{"formula": "Mn3Pd7", "sg": "C2/m", "xc": "r2SCAN meta-GGA", "remark": "not the ground state; doubtful: it includes the strain energy of another functional's geometry", "energy of formation [eV/atom]": -0.40}
{"formula": "Al1 Re8 Ti1 Zr2", "sg": "P3m1", "xc": "MACE-MPA-0 (machine-learned potential)", "energy of formation [eV/atom]": -0.22}
{"formula": "BaCaAg2Zn2", "sg": "P-3m1", "xc": "r2SCAN+SOC", "energy of formation [eV/atom]": -0.27}
{"formula": "Cd1 Mg1 O4 Zn2", "sg": "I-4m2", "xc": "DFT-LDA", "remark": "doubtful: it includes the strain energy of another functional's geometry", "energy of formation [eV/atom]": -1.70}
{"formula": "Sc3HfCu2", "sg": "P4mm", "xc": "DFT (PBEsol)", "energy of formation [eV/atom]": -0.11}
{"formula": "Zr6CN3", "sg": "C2", "xc": "PET-OMat-S (machine-learned potential)", "energy of formation [eV/atom]": -1.36}
{"formula": "InGaSeTe", "sg": "P63mc", "case": "sheet, 1 layer", "xc": "PET-MAD-S 1.6+D3(BJ) (machine-learned potential)", "energy of formation [eV/atom]": -0.48}
{"formula": "Ag3 Al4 Co4 Cu3", "sg": "P-1", "xc": "MACE-MPA-0 (machine-learned potential)", "energy of formation [eV/atom]": -0.06}
{"formula": "Hf2SiAsTe2", "sg": "P-4m2", "case": "sheet, 1 layer", "xc": "HSE06+D3(BJ)", "remark": "doubtful: it includes the strain energy of another functional's geometry", "energy of formation [eV/atom]": -0.80}
{"formula": "Ag2 Au5", "sg": "C2/c", "xc": "rev-vdW-DF2", "remark": "doubtful: it includes the strain energy of another functional's geometry", "energy of formation [eV/atom]": -0.04}
{"formula": "La3 Pd2 Sn4", "sg": "C2/m", "xc": "PET-OMat-S (machine-learned potential)", "energy of formation [eV/atom]": -0.84}
{"formula": "Be1 C1 N2", "sg": "I-4m2", "xc": "DFT (PBEsol)", "energy of formation [eV/atom]": -0.49}